DFT results

[r²SCAN shifted to the HSE06 gap] Ca3 Ge1 S4 (space group Pmm2, #25): calculated absorption onset energy minus bandgap = 0.01 eV, energy at which direct absorption first reaches 10 per micrometre = 2.68 eV, direct absorption coefficient at 589 nm = 6.6 per μm, η_max of an ideal 0.5 μm thick solar cell (direct transitions only) = 29.9 %
[r²SCAN+rVV10 shifted to the HSE06 gap] SrLaAuS3 (space group P21/m): calculated absorption onset energy minus bandgap = 0.04 eV, energy at which direct absorption first reaches 10 per micrometre = 3.24 eV, direct absorption coefficient at 589 nm = 2.7 per μm, η_max of an ideal 0.5 μm thick solar cell (direct transitions only) = 24.9 %
[r²SCAN+rVV10 shifted to the HSE06 gap] Cl3 Cs1 (space group R-3m, #166): calculated absorption onset energy minus bandgap = 0.16 eV, energy at which direct absorption first reaches 10 per micrometre = 4.06 eV, direct absorption coefficient at 589 nm = 0.00 per μm, η_max of an ideal 0.5 μm thick solar cell (direct transitions only) = 0.0 %
[r²SCAN+U shifted to the HSE06 gap] SrCa7Mn5Ti3O24 (space group Cm): calculated absorption onset energy minus bandgap = 0.46 eV, energy at which direct absorption first reaches 10 per micrometre = 2.75 eV, direct absorption coefficient at 589 nm = 0.00 per μm, η_max of an ideal 0.5 μm thick solar cell (direct transitions only) = 11.5 %
[r²SCAN+rVV10 shifted to the HSE06 gap] RbSnSb (space group R3m): calculated absorption onset energy minus bandgap = 0.53 eV, energy at which direct absorption first reaches 10 per micrometre = 1.91 eV, direct absorption coefficient at 589 nm = 20 per μm, η_max of an ideal 0.5 μm thick solar cell (direct transitions only) = 20.5 %
[r²SCAN shifted to the HSE06 gap] CeP5 (space group P21/m): calculated absorption onset energy minus bandgap = 0.31 eV, energy at which direct absorption first reaches 10 per micrometre = 1.86 eV, direct absorption coefficient at 589 nm = 16 per μm, η_max of an ideal 0.5 μm thick solar cell (direct transitions only) = 7.9 %
[r²SCAN+rVV10 shifted to the HSE06 gap] SrAl2Te4 (space group P4/nbm): calculated absorption onset energy minus bandgap = 0.89 eV, energy at which direct absorption first reaches 10 per micrometre = 3.40 eV, direct absorption coefficient at 589 nm = 0.00 per μm, η_max of an ideal 0.5 μm thick solar cell (direct transitions only) = 4.1 %
[r²SCAN shifted to the HSE06 gap] F6 In1 Pd1 (space group P-1, #2): calculated absorption onset energy minus bandgap = 0.62 eV, energy at which direct absorption first reaches 10 per micrometre = 3.40 eV, direct absorption coefficient at 589 nm = 0.00 per μm, η_max of an ideal 0.5 μm thick solar cell (direct transitions only) = 4.1 %
[r²SCAN+rVV10 shifted to the HSE06 gap] K2 Li1 Lu1 Sb2 (space group Ibam, #72): calculated absorption onset energy minus bandgap = 0.59 eV, energy at which direct absorption first reaches 10 per micrometre = 2.48 eV, direct absorption coefficient at 589 nm = 0.46 per μm, η_max of an ideal 0.5 μm thick solar cell (direct transitions only) = 17.2 %
[r²SCAN+rVV10 shifted to the HSE06 gap] Br4 Cs2 F2 Nb1 (space group C2/m, #12): calculated absorption onset energy minus bandgap = 0.50 eV, energy at which direct absorption first reaches 10 per micrometre = 3.15 eV, direct absorption coefficient at 589 nm = 0.00 per μm, η_max of an ideal 0.5 μm thick solar cell (direct transitions only) = 1.4 %
[r²SCAN shifted to the HSE06 gap] Cu4 Mn1 S7 Si2 (space group C2, #5): calculated absorption onset energy minus bandgap = 0.03 eV, energy at which direct absorption first reaches 10 per micrometre = 3.35 eV, direct absorption coefficient at 589 nm = 0.00 per μm, η_max of an ideal 0.5 μm thick solar cell (direct transitions only) = 7.9 %
[r²SCAN+rVV10 shifted to the HSE06 gap] Br3 F1 Pd1 Tl2 (space group Amm2, #38): calculated absorption onset energy minus bandgap = 0.93 eV, energy at which direct absorption first reaches 10 per micrometre = 3.64 eV, direct absorption coefficient at 589 nm = 0.00 per μm, η_max of an ideal 0.5 μm thick solar cell (direct transitions only) = 7.2 %